Within HSE06, Ba₂CuSi (R3m) is found to have an E_form of -0.32 eV atom⁻¹.
AgBaHO (P4/nmm) was studied in r2SCAN, where its E_form equals -1.21 eV atom⁻¹.
Within SCAN, Cu3N (Pm-3m) (remark: doubtful: it includes the strain energy of another functional's geometry) is found to have an E_form of 0.28 eV atom⁻¹. Measurements on it find a formation enthalpy of 17.8 kcal/mol (298 K).
PdPtSe₄ (P2₁/c) was studied in r2SCAN+rVV10, where its E_form equals -0.31 eV atom⁻¹.
Within mBEEF, CaGeZn₃ (I4mm) (remark: doubtful: it includes the strain energy of another functional's geometry) is found to have an E_form of -0.35 eV atom⁻¹.
Al2SSeTe (Cm) was studied in LDA (remark: doubtful: it includes the strain energy of another functional's geometry), where its E_form equals -0.73 eV atom⁻¹.
Au₂GeS₄Zn (I4̄) was studied in OFR2, where its E_form equals -0.28 eV atom⁻¹.
Within rVV10, Ga2Te2S3 (C2/m) is found to have an E_form of -0.37 eV atom⁻¹.
Within MS-B86bl, Cl₆RbSbSr (P312) is found to have an E_form of -1.65 eV atom⁻¹.
Nb3SeTe8 (C2/m) was studied in r2SCAN+D3(BJ), where its E_form equals -0.28 eV atom⁻¹.
TiRu3 (Pm-3m) was studied in MS-PBEl, where its E_form equals -0.20 eV atom⁻¹.
Ag₃CuSc₄ (Im3̄m) was studied in PET-OMAD-S (machine-learned potential), where its E_form equals -0.27 eV atom⁻¹.
Within HSE06, CoCu₂InSe₄ (I4̄2m) is found to have an E_form of -0.51 eV atom⁻¹.
BGaInSb₃ (Cc) was studied in PET-MAD-S 1.6 (machine-learned potential), where its E_form equals 0.04 eV atom⁻¹.
GaGe₃Lu₃O₁₄Si (C2/m) was studied in WC (remark: doubtful: it includes the strain energy of another functional's geometry), where its E_form equals -2.56 eV atom⁻¹.
AlN₈Sc₇ (Cmmm) was studied in PBEsol, where its E_form equals -1.93 eV atom⁻¹.